DFT results

## V_O+2H near the interface of a-HfO2 on a-SiO2 (model 2), within non-crystalline HfO2, 0.3 Å from interface no. 1
DFT (r2SCAN) results
remark: one site in one model; a lower structure may be missing; the passivant doesn't stay bonded at the defect; includes a wider rearrangement of the stack; an unsure charge correction; not checked against measurements
binding energy (positive if bound) relative to 2 separate atoms of interstitial H 3.9 Å into the amorphous SiO2 (Fermi level at the VBM of amorphous HfO2): -0.16 eV

## decomposition of RhCl2* to RhCl* + Cl* over Al/Rh-terminated RhAl(110) in the presence of coadsorbed CH (7.9 nm⁻²), surface cell area 1.01 nm²
harmonic transition-state theory on r2SCAN+rVV10//rev-vdW-DF2 results
remark: the same calculation in rev-vdW-DF2 missed its lab check on clean surfaces' barriers; the surface itself rearranges; the barrier may be too high, as the path starts above the reactants' lowest state; the saddle has no imaginary mode on a rigid slab; the layer rearranges into a higher form than its reference, and a lower one may exist; the search may have missed a lower arrangement of the layer; the barrier may be too low, as DFT didn't follow the whole path
log10 of the forward rate constant in s⁻¹ (200 °C): -5.7
log10 of the forward rate constant in s⁻¹ (300 °C): -2.5
log10 of the forward rate constant in s⁻¹ (400 °C): -0.2
log10 of the backward rate constant in s⁻¹ (300 °C, per site at unit coverages): 1.2

## (110)-oriented copper with 8.4 × 10¹⁴ bromine atoms/cm² added to its bare surface, recoil ejection of Br from the surface, outward normal impulse on the bromine atom, bound to the surface via 5 copper neighbors and recessed 0.16 Å from the highest atom, recoil energy 3.157 eV, one trajectory in a 0.72 nm² cell at 0 K
r2SCAN molecular dynamics results
remark: may be off, as the trajectory didn't conserve energy well
magnetic moment within the Br's atomic spheres (at 21.55 fs): 0.00 μB
magnetic moment within the Br's atomic spheres (at 39.99 fs): 0.00 μB
magnetic moment within the Br's atomic spheres (at 65.42 fs): 0.00 μB
magnetic moment within the Br's atomic spheres (at 95.85 fs): 0.00 μB
magnetic moment within the Br's atomic spheres (at 125.35 fs): 0.00 μB
magnetic moment within the Br's atomic spheres (at 167.2 fs): 0.00 μB

## pyridine adsorbed on fluorinated bixbyite Y2O3(111), with 9.3 F per nm², coverage 0.52 per nm², intact
ωB97M-V//r2SCAN+rVV10 results
remark: not checked against measurements; one of several forms of this termination
adsorption energy (negative if bound): -1.13 eV

## hexagonal La2O3 (P-3m1), C on O's site, net spin 1 μB at charge +5 and 0 μB at charge +4, in a metastable form at charge +5
hybrid DFT (HSE06) results
remark: it has rearranged away from the named sites; one charge is never the lowest (negative U); an unsure charge correction; the host itself traps this carrier about as well
transition level above valence band (+5/+4): 0.54 eV
transition level below conduction band (+5/+4): 4.70 eV

## Zn2SnO4 (P4122), with 12.5% of Zn replaced by Al (3.1 × 10^21 cm^-3), dopants: neutral and periodic, site neighbors: 6 O, lattice: undoped r2SCAN, SOC: off
LAK on r2SCAN geometries results
remark: not checked against measurements
band velocity relative to the undoped band's (corrected for the array's band folding, at the Fermi surface): 0.95
spectral weight kept by the unfolded band (at the Fermi surface): 97 %
share of the band on Al (at the Fermi surface): 1.0 %
share of the band on the replaced atom before doping (at the Fermi surface): 2.0 %

## fluorinated monoclinic ZrO2(001) with a bridging F coverage of 7.5 per nm², in which 3.7 O per nm² have been replaced by 2 F each, 1.07 nm² surface cell
r2SCAN+rVV10 results
remark: from a provisional projection
mean ICOHP of the intact back bonds to F, O before the modification (surface Zr bonded to 1 F of the added atoms): -3.58 eV
mean ICOHP of the intact back bonds to F, O after the modification (surface Zr bonded to 1 F of the added atoms): -4.19 eV

## ZnF2 surface with (110) orientation, ligand transfer F* + SiBr4 → Br* + SiFBr3, which hands Br to a top Zn atom (originally bonded to 5 F), 1.65 nm² surface cell
r2SCAN+rVV10 results
Br-Zn distance at the transition state (a bond that the reaction forms): 2.59 Å
Si-F distance at the transition state (a bond that the reaction forms): 2.18 Å
Si-Br distance at the transition state (a bond that the reaction breaks): 2.35 Å
lower bound on the transition state's imaginary frequency: 108 cm-1